DFT results

a fit to the RPA's screening (on r²SCAN's bands) predicts that PbSe (lead selenide) [Cmcm, #63] has a screening wavenumber of 1.19 Å⁻¹.

a fit to the RPA's screening (on r²SCAN's bands) gives Li₄P₂Zn [R3m, #160] a screening wavenumber of 1.20 Å⁻¹.

a fit to the RPA's screening (on r²SCAN's bands) gives Ba₃GaH₅Sn [R3m, #160] a screening wavenumber of 1.12 Å⁻¹.

a fit to the RPA's screening (on r²SCAN's bands) gives TlCl₃ (thallium(III) chloride) [C2/m, #12] a screening wavenumber of 1.23 Å⁻¹.

a fit to the RPA's screening (on r²SCAN's bands) predicts that LiBH₄ (lithium borohydride) [Cmc2₁, #36] has a screening wavenumber of 1.22 Å⁻¹.

a fit to the RPA's screening (on r²SCAN's bands) predicts that CdFNaO [P4/nmm, #129] has a screening wavenumber of 1.36 Å⁻¹.

a fit to the RPA's screening (on r²SCAN's bands) predicts that Ag₂Br₆Ti [R3̄, #148] has a screening wavenumber of 1.21 Å⁻¹.

a fit to the RPA's screening (on r²SCAN's bands) predicts that PbSb₂Te₄ [R3̄m, #166] has a screening wavenumber of 1.14 Å⁻¹.

a fit to the RPA's screening (on r²SCAN's bands) predicts that Pb₂P₂Se₆ (lead hexaselenohypodiphosphate) [P2₁/c, #14] has a screening wavenumber of 1.19 Å⁻¹.

a fit to the RPA's screening (on r²SCAN's bands) gives Al₂Ga₆S₉ [P3m1, #156] a screening wavenumber of 1.25 Å⁻¹.

a fit to the RPA's screening (on r²SCAN's bands) gives Cs₂O₄SiZn [I4̄, #82] a screening wavenumber of 1.37 Å⁻¹.

a fit to the RPA's screening (on r²SCAN's bands) predicts that SrCaSi [Pnma] has a screening wavenumber of 1.14 Å⁻¹.

a fit to the RPA's screening (on r²SCAN's bands) predicts that MgSiSr [Pnma, #62] has a screening wavenumber of 1.15 Å⁻¹.

a fit to the RPA's screening (on r²SCAN's bands) gives LiBO₂ (lithium metaborate) [Pna2₁, #33] a screening wavenumber of 1.54 Å⁻¹.

a fit to the RPA's screening (on r²SCAN's bands) predicts that InSBr (indium sulfide bromide) [P2₁/m, #11] has a screening wavenumber of 1.21 Å⁻¹.

a fit to the RPA's screening (on r²SCAN's bands) gives AlLiS₄Si [I4̄, #82] a screening wavenumber of 1.23 Å⁻¹.